AgP₂VS₆ (P2/c) | HSE06+D3(BJ) (remark: not the ground state; doubtful) | calculated bandgap energy 1.38 eV
HfTi3Pd2 (P4mm), (110) surface, 6.6 Å film | HSE06 hybrid DFT | calculated bandgap energy 0.00 eV
ordered MgGa₀.₅In₁.₅O₄ (R3m) | LAK | calculated bandgap energy 2.32 eV
Sn₃AuBa (I4mm) | optB86b-vdW | calculated bandgap energy 0.00 eV